{"compound": "orthorhombic LiSbO3 (lithium antimonate)", "space_group": "Pnna", "method": "r2SCAN meta-GGA", "electronic dielectric constant": 3.55, "ionic dielectric constant ε_ion": 8.55, "refractive index": 1.88, "birefringence magnitude": 0.129, "reflectivity below the band gap": 0.094, "electronic contribution to the polarizability [Å³ per formula unit]": 5.94}
{"compound": "trigonal BaSn2Te3 (barium tin telluride)", "space_group": "P-3m1", "method": "r²SCAN and r²SCAN+rVV10", "electronic dielectric constant": 15.0, "ionic dielectric constant ε_ion": 186, "refractive index": 3.87, "birefringence magnitude": 0.629, "reflectivity below the band gap": 0.347, "electronic contribution to the polarizability [Å³ per formula unit]": 42.0}
{"compound": "Ba2SnF8", "space_group": "C2/m", "method": "r2SCAN meta-GGA", "electronic dielectric constant": 2.14, "ionic dielectric constant ε_ion": 4.32, "refractive index": 1.46, "birefringence magnitude": 0.047, "reflectivity below the band gap": 0.035, "electronic contribution to the polarizability [Å³ per formula unit]": 13.3}
{"compound": "tetragonal Ag2MnSnS4 (silver manganese tin sulfide)", "space_group": "I-4", "method": "r²SCAN and HSE06", "electronic dielectric constant": 5.82, "ionic dielectric constant ε_ion": 2.70, "refractive index": 2.41, "birefringence magnitude": 0.016, "reflectivity below the band gap": 0.171, "electronic contribution to the polarizability [Å³ per formula unit]": 27.8}
{"compound": "CaP", "space_group": "P-62m", "method": "HSE06 hybrid DFT", "electronic dielectric constant": 6.91, "refractive index": 2.63, "birefringence magnitude": 0.582, "reflectivity below the band gap": 0.202, "electronic contribution to the polarizability [Å³ per formula unit]": 7.63}
{"compound": "orthorhombic TaVO5 (tantalum vanadium oxide)", "space_group": "Pnma", "method": "HSE06 hybrid DFT", "electronic dielectric constant": 4.01, "refractive index": 2.00, "birefringence magnitude": 0.030, "reflectivity below the band gap": 0.111, "electronic contribution to the polarizability [Å³ per formula unit]": 13.8}
{"compound": "orthorhombic BaMoO3 (barium molybdenum oxide)", "space_group": "C2221", "method": "r²SCAN+U and PBEsol+U", "electronic dielectric constant": 6.87, "refractive index": 2.62, "birefringence magnitude": 0.409, "reflectivity below the band gap": 0.200, "electronic contribution to the polarizability [Å³ per formula unit]": 11.4, "highest polar LO phonon frequency [cm-1]": 725}
{"compound": "orthorhombic HgBeS2 (mercury beryllium sulfide)", "space_group": "Pmn21", "method": "r2SCAN meta-GGA", "electronic dielectric constant": 6.67, "ionic dielectric constant ε_ion": 6.56, "refractive index": 2.58, "birefringence magnitude": 0.225, "reflectivity below the band gap": 0.195, "electronic contribution to the polarizability [Å³ per formula unit]": 12.0}
{"compound": "tetragonal Bi2LuO4Br", "space_group": "P4/mmm", "method": "r2SCAN meta-GGA", "electronic dielectric constant": 5.38, "ionic dielectric constant ε_ion": 17.6, "refractive index": 2.32, "birefringence magnitude": 0.140, "reflectivity below the band gap": 0.158, "electronic contribution to the polarizability [Å³ per formula unit]": 19.4}
{"compound": "orthorhombic TiCr2La2BaO9", "space_group": "Cmmm", "method": "HSE06 hybrid DFT", "electronic dielectric constant": 5.20, "refractive index": 2.28, "birefringence magnitude": 0.026, "reflectivity below the band gap": 0.152, "electronic contribution to the polarizability [Å³ per formula unit]": 25.1}
{"compound": "rhombohedral C12H24INaO6", "space_group": "R-3", "method": "r²SCAN and r²SCAN+rVV10", "electronic dielectric constant": 2.51, "refractive index": 1.59, "birefringence magnitude": 0.034, "reflectivity below the band gap": 0.051, "electronic contribution to the polarizability [Å³ per formula unit]": 32.1, "highest polar LO phonon frequency [cm-1]": 3118}
{"compound": "orthorhombic WCaON2", "space_group": "Pmc21", "method": "HSE06 hybrid DFT", "electronic dielectric constant": 6.67, "refractive index": 2.58, "birefringence magnitude": 0.615, "reflectivity below the band gap": 0.195, "electronic contribution to the polarizability [Å³ per formula unit]": 10.0}
{"compound": "trigonal Pu2O2S (plutonium(III) oxysulfide)", "space_group": "P-3m1", "method": "r²SCAN+U and PBEsol+U", "electronic dielectric constant": 6.44, "ionic dielectric constant ε_ion": 14.5, "refractive index": 2.54, "birefringence magnitude": 0.044, "reflectivity below the band gap": 0.189, "electronic contribution to the polarizability [Å³ per formula unit]": 14.1}
{"compound": "Na2GeS3", "space_group": "P21/c", "method": "r2SCAN meta-GGA", "electronic dielectric constant": 3.94, "ionic dielectric constant ε_ion": 4.25, "refractive index": 1.99, "birefringence magnitude": 0.089, "reflectivity below the band gap": 0.109, "electronic contribution to the polarizability [Å³ per formula unit]": 16.6}
{"compound": "orthorhombic SrMgF4 (strontium magnesium fluoride)", "space_group": "Cmc21", "method": "HSE06 hybrid DFT", "electronic dielectric constant": 2.05, "refractive index": 1.43, "birefringence magnitude": 0.025, "reflectivity below the band gap": 0.031, "electronic contribution to the polarizability [Å³ per formula unit]": 4.92}
{"compound": "olivine-type HoNaGeO4", "method": "HSE06 hybrid DFT", "electronic dielectric constant": 2.96, "refractive index": 1.72, "birefringence magnitude": 0.037, "reflectivity below the band gap": 0.070, "electronic contribution to the polarizability [Å³ per formula unit]": 9.01}
{"compound": "rhombohedral Ag2PtF6 (silver platinum fluoride)", "space_group": "R-3", "method": "r²SCAN and r²SCAN+rVV10", "electronic dielectric constant": 3.19, "ionic dielectric constant ε_ion": 2.89, "refractive index": 1.79, "birefringence magnitude": 0.142, "reflectivity below the band gap": 0.079, "electronic contribution to the polarizability [Å³ per formula unit]": 12.3}
{"compound": "orthorhombic Sr3CaGe2 (strontium calcium germanide)", "space_group": "Ibam", "method": "HSE06 hybrid DFT", "electronic dielectric constant": 11.9, "refractive index": 3.45, "birefringence magnitude": 0.150, "reflectivity below the band gap": 0.303, "electronic contribution to the polarizability [Å³ per formula unit]": 38.4}
{"compound": "trigonal V2TbK2RbO8", "space_group": "P-3m1", "method": "HSE06 hybrid DFT", "electronic dielectric constant": 3.05, "refractive index": 1.75, "birefringence magnitude": 0.008, "reflectivity below the band gap": 0.074, "electronic contribution to the polarizability [Å³ per formula unit]": 22.7}
{"compound": "orthorhombic Sr3BiP (strontium bismuth phosphide)", "space_group": "Pnma", "method": "r²SCAN and r²SCAN+rVV10", "electronic dielectric constant": 7.87, "ionic dielectric constant ε_ion": 9.72, "refractive index": 2.80, "birefringence magnitude": 0.079, "reflectivity below the band gap": 0.225, "electronic contribution to the polarizability [Å³ per formula unit]": 30.6}
{"compound": "hexagonal K2ReH9 (potassium nonahydridorhenate)", "space_group": "P-62m", "method": "r2SCAN meta-GGA", "electronic dielectric constant": 2.69, "ionic dielectric constant ε_ion": 4.24, "refractive index": 1.64, "birefringence magnitude": 0.003, "reflectivity below the band gap": 0.059, "electronic contribution to the polarizability [Å³ per formula unit]": 12.4}
{"compound": "ZrSi2O6", "space_group": "C2/c", "method": "r2SCAN meta-GGA", "electronic dielectric constant": 2.99, "ionic dielectric constant ε_ion": 4.41, "refractive index": 1.73, "birefringence magnitude": 0.057, "reflectivity below the band gap": 0.071, "electronic contribution to the polarizability [Å³ per formula unit]": 11.0}
{"compound": "cubic ZnAl2S4 (zinc thioaluminate)", "space_group": "Fd-3m", "method": "HSE06 hybrid DFT", "electronic dielectric constant": 5.68, "refractive index": 2.38, "birefringence magnitude": 0.000, "reflectivity below the band gap": 0.167, "electronic contribution to the polarizability [Å³ per formula unit]": 18.3}
{"compound": "tetragonal ZnBeGe2As4", "space_group": "I-4", "method": "r2SCAN meta-GGA", "electronic dielectric constant": 12.2, "ionic dielectric constant ε_ion": 1.31, "refractive index": 3.49, "birefringence magnitude": 0.033, "reflectivity below the band gap": 0.307, "electronic contribution to the polarizability [Å³ per formula unit]": 31.8}
{"compound": "Cu2WS4", "space_group": "P-42m", "method": "r²SCAN and r²SCAN+rVV10", "electronic dielectric constant": 5.81, "ionic dielectric constant ε_ion": 0.32, "refractive index": 2.41, "birefringence magnitude": 0.471, "reflectivity below the band gap": 0.171, "electronic contribution to the polarizability [Å³ per formula unit]": 22.1}
{"compound": "rock-salt lead telluride", "space_group": "Fm-3m", "expt.": "electronic permittivity 34 (NaCl type, 4.2 K, from magnetoplasma fit, n-type, strip-line magnetoplasma spectroscopy), refractive index 5.5 (infrared)", "method": "HSE06 hybrid DFT", "electronic dielectric constant": 22.1, "refractive index": 4.70, "birefringence magnitude": 0.000, "reflectivity below the band gap": 0.421, "electronic contribution to the polarizability [Å³ per formula unit]": 14.3}
{"compound": "YSb3O9", "space_group": "Cmcm", "method": "HSE06 hybrid DFT", "electronic dielectric constant": 3.72, "refractive index": 1.93, "birefringence magnitude": 0.044, "reflectivity below the band gap": 0.100, "electronic contribution to the polarizability [Å³ per formula unit]": 18.7}
{"compound": "double perovskite Ba2MgWO6", "space_group": "Fm-3m", "method": "r2SCAN meta-GGA", "electronic dielectric constant": 4.22, "ionic dielectric constant ε_ion": 16.5, "refractive index": 2.06, "birefringence magnitude": 0.000, "reflectivity below the band gap": 0.119, "electronic contribution to the polarizability [Å³ per formula unit]": 16.5}
{"compound": "GdBi2O4Br", "space_group": "P4/mmm", "method": "r²SCAN and HSE06", "electronic dielectric constant": 5.19, "ionic dielectric constant ε_ion": 20.1, "refractive index": 2.28, "birefringence magnitude": 0.164, "reflectivity below the band gap": 0.152, "electronic contribution to the polarizability [Å³ per formula unit]": 19.7}
{"compound": "SrInAlS4", "space_group": "Cmcm", "method": "HSE06 hybrid DFT", "electronic dielectric constant": 4.34, "refractive index": 2.08, "birefringence magnitude": 0.138, "reflectivity below the band gap": 0.124, "electronic contribution to the polarizability [Å³ per formula unit]": 22.7}
{"compound": "ZnTe", "space_group": "F-43m", "expt.": "electronic permittivity 7.3 (optical dielectric constant), refractive index 3.06 (zincblende, single crystal, at 589 nm, 298 K)", "method": "HSE06 hybrid DFT", "electronic dielectric constant": 7.33, "refractive index": 2.71, "birefringence magnitude": 0.000, "reflectivity below the band gap": 0.212, "electronic contribution to the polarizability [Å³ per formula unit]": 9.11}
{"compound": "AgCrP2Se6", "space_group": "C2", "method": "HSE06 hybrid DFT", "electronic dielectric constant": 8.05, "refractive index": 2.84, "birefringence magnitude": 0.794, "reflectivity below the band gap": 0.229, "electronic contribution to the polarizability [Å³ per formula unit]": 39.0}